Task: estimate the r2SCAN+rVV10 result for the band of the torsion of CH3 bonded to N (one mode per cell) at the reacting site after the step Hf(NEtMe)4 → Hf(NEtMe)3* + NEtMe* on clean (100) face of silicon with p(2×2)-ordered buckled dimers (A_cell = 1.2 nm²) (remark: not checked against measurements; this method's intensities are noisy on Si and Ge, and weak ones by twofold or more; the product may have lower forms).
Answer: per-cell infrared absorption intensity for light polarized normal to the surface 0.5 km/mol

Task: estimate the r2SCAN+rVV10 result for the band of the symmetric Si-N stretch of N bonded to two C and Si (one mode per cell) at the reacting site after the step O-H* + SiMe2(NMe2)2 → O-SiMe(NMe2)2* + CH4 on Q³ α-cristobalite SiO2(101) surface (4.9 SiOH nm⁻²) (A_cell = 1.6 nm²) (remark: not checked against measurements; the product may have lower forms; less sure, as it couples to atoms that were held).
Answer: per-cell infrared absorption intensity for light polarized normal to the surface 0.1 km/mol